## MnCo₂Ga₄ in P4/mmm, tetragonal, Bᵢ⁰, 28-atom supercell, referenced to the pure elements
SOGGA11 results
remark: doubtful: it includes the strain energy of another functional's geometry
energy of formation: 1.87 eV

## Ta4W3Ru in Pmmm, neutral Ta vacancy (next to 8 W), 32-atom cell, from the pure elements
PBEsol results
energy of formation: 5.36 eV

## PdAu₆ in P4/mmm, tetragonal, V_Pd⁰, 28-atom simulation cell
r²SCAN+D3(BJ)-ATM results
N(E) within ~0.4 eV of EF: 0.269 states/eV per atom

## BaSrZr₂As₄O₁₆ in C2/m, monoclinic
HSE06 results
computed Eg: 5.59 eV

## CuCrSnSe4 in Imma
GAM results
volume: 24.3 Å³/atom

## MgYAu₂ (110) in P4/mmm, tetragonal, 9.6 Å thick
HSE06 results
remark: doubtful
N(E) within ~0.2 eV of EF: 0.418 states/eV per atom

## FePd₉Ag₂ in P4/mmm, tetragonal, V_Ag⁰, 24-atom supercell, referenced to the pure elements
PET-OMat-S (machine-learned potential) results
energy of formation: 1.40 eV

## CaY₂O₄ in Fd3̄m, cubic
PBEsol results
bulk modulus B0: 120 GPa

## NbPt₆Ni₂, thin film exposing the (100) face, with a thickness of about 11 Å, orientation given in the ordered crystal's own axes
HSE06 results
computed Eg: 0.00 eV

## BaCo2Ga5 in Immm, (010) surface, 13.7 Å film
PET-OMat-S (machine-learned potential) results
surface formation energy: 0.80 J/m2

## Sr₆AuN in C2/m, monoclinic
HISS results
N(E) within ~0.4 eV of EF: 0.609 states/eV per atom

## Mg6Se2STe3 in P31m
PBEsol results
polycrystalline shear wave velocity: 1.945 km s⁻¹
Debye temperature from elastic wave velocities: 212.5 K